First-principles data

free-standing brookite TiO$_2$(010) slab with 7 cation layers, hkl relative to a 9.2 Å × 5.4 Å × 5.1 Å cell, unpassivated; PBEsol on r²SCAN+rVV10 geometries (remark: not checked against measurements; these methods wrongly put other TiO2 phases below rutile); energy above the bulk P42/mnm rutile phase 156.9 meV per cation; total energy of the uncleaved crystal relative to that of bulk rutile (space group P42/mnm) -41.9 meV per cation